First-principles data

HSE06 (partly with r2SCAN force constants) + 3- and 4-phonon and isotope scattering predicts that monoclinic HfO₂ (P2₁/c, #14) (remark: not checked against measurements; the host's anharmonic force constants fit less well than usual) has an average phonon scattering rate at 1.5 THz and 300 K of 40 ns⁻¹, an average phonon scattering rate at 2 THz and 300 K of 61 ns⁻¹, an average phonon scattering rate at 3 THz and 300 K of 120 ns⁻¹, an average phonon scattering rate at 4 THz and 300 K of 190 ns⁻¹, an average phonon scattering rate at 6 THz and 300 K of 330 ns⁻¹ and an average phonon scattering rate at 8 THz and 300 K of 670 ns⁻¹.

r2SCAN + 3- and 4-phonon and isotope scattering predicts that sphalerite-type CdTe (remark: not checked against measurements) has an average phonon scattering rate at 0.5 THz and 300 K of 5.9 ns⁻¹, an average phonon scattering rate at 1 THz and 300 K of 78 ns⁻¹ and an average phonon scattering rate at 1.5 THz and 300 K of 140 ns⁻¹.